First-principles data

Ti8TaWCo6 (I4/mmm) by r2SCAN meta-GGA -> density 8.268 g/cm³, mean distance to the nearest neighbour 2.590 Å, lattice constant a 4.271 Å, lattice constant c 24.25 Å, mean distance from W to its 8 nearest neighbours 2.754 Å, mean distance from Ta to its 8 nearest neighbours 2.754 Å
Mg8In3 (C2/m), (110)-oriented surface, 8.1 Å film by DFT (PBEsol) -> density of states within about 0.2 eV of the Fermi level 0.472 states/eV per atom
CaIrCoSi2 (I-4m2) by DFT (PBEsol) (remark: without LO-TO splitting) -> top optical phonon 428 cm⁻¹
Fe5Co (P-3m1), (11-20) surface, 7.9 Å film by DFT (PBEsol) -> density of states within about 0.2 eV of the Fermi level 0.899 states/eV per atom, spin polarisation near the Fermi level -13.50 %, largest spin moment on one atom 2.692 μB
Ba3MgGe2 (Ibam), (010)-oriented surface, 7.7 Å film by HSE06 hybrid DFT -> electron affinity 1.66 eV
NiPdZn10 (Imm2) by DFT (PBEsol) -> volume 13.3 Å³ per atom
ordered Ta0.5Nb0.5W0.5Mo0.5 (F-43m), (110)-oriented surface, 4.5 Å film by r2SCAN meta-GGA -> density of states within about 0.2 eV of the Fermi level 1.299 states/eV per atom
BaSrPBr (R3m), (11-20)-oriented surface, 4.5 Å film by PBEsol+D3(BJ) -> ionization potential 3.34 eV
PtCu3Al (R3m), neutral vacancy on the platinum sublattice, 35-atom cell by r2SCAN+SOC -> density of states within about 0.4 eV of the Fermi level 0.389 states/eV per atom
Mo2Ir3Co3 (Pm), neutral Ir-on-Co antisite (site 1 of 3), 32-atom cell, from the pure elements by MACE-MPA-0 (machine-learned potential) -> defect formation energy -0.37 eV
Ba2AuCuAs2 (P-6m2), (11-20)-oriented surface, 6.6 Å film by SG4 (remark: doubtful: it includes the strain energy of another functional's geometry) -> surface energy 0.76 J/m²
Ga2AlAs3 (P31m) by PET-MAD-S 1.6 (machine-learned potential) -> elastic constant C44 32.53 GPa, Poisson's ratio (Hill average) 0.250, Vickers hardness (empirical estimate) 6.043 GPa, longitudinal speed of sound in a polycrystal 5.034 km/s, transverse speed of sound in a polycrystal 2.908 km/s, elastic Debye temperature 338.6 K
Heusler TiPd2Al (Fm-3m) by DFT (PBEsol) -> density of states within about 0.2 eV of the Fermi level 0.840 states/eV per atom, mean Fermi velocity 3.030 10⁵ m/s
Mg2CdZnSe4 (P3m1), (11-20) surface, 10.4 Å film by HSE06 hybrid DFT -> calculated smallest direct gap 2.909 eV
Ni4Cu (C2/m) by r2SCAN meta-GGA -> volume 10.7 Å³ per atom
A15 Nb3Al, lutetium dopant on a niobium site, 16.7% Lu by DFT-LDA -> density of states within about 0.4 eV of the Fermi level 1.173 states/eV per atom
Mg6In2N (Fm-3m) by r2SCAN meta-GGA -> lattice constant a 8.835 Å, density 3.751 g/cm³, mean distance to the nearest neighbour 2.370 Å, shortest distance between two atoms 2.155 Å
PtTiNb2S8 (P3m1), neutral platinum-on-sulfur antisite (site 5 of 8), 36-atom cell, from the pure elements by HSE06+D3(BJ) (remark: doubtful: it includes the strain energy of another functional's geometry) -> defect formation energy 2.55 eV
Na3LiN12 (C2/m) by r2SCAN+D3(BJ) -> mean electron mass 1.13 electron masses
hexagonal perovskite Ba5Nb4O15, manganese dopant on a niobium site (3-fold site), 1 in 4 by SCAN+rVV10 (remark: doubtful: the cell isn't fully relaxed) -> substitution energy 5.57 eV
Rb4Al5In (Imm2) by r2SCAN meta-GGA -> volume 33.2 Å³ per atom
Cd3ZnS3Se (Cm), (010) surface, 10.2 Å film by r2SCAN meta-GGA -> ionization potential 6.20 eV
BaTiH4 (R-3m), (11-20)-oriented surface, 5.2 Å film by HSE12s (remark: doubtful) -> calculated smallest direct gap 0.250 eV
Rh8Cu (I4/mmm), (110) surface, 11.3 Å film by r2SCAN+SOC -> work function 5.09 eV